crystal, space group, observed, theory, result
MAX-phase Mn2GaC, -, -, r2SCAN, formation energy -0.17 eV per atom
B1 NaBr, -, band gap = 7.5 eV (NaCl structure), HSE06, theoretical least direct gap 5.50 eV
Rb2Be2O3, I213, -, HSE06, theoretical band gap 4.16 eV
Zr10Pb3Bi3, P-62m, -, r2SCAN, net magnetic moment 0.04 μB per atom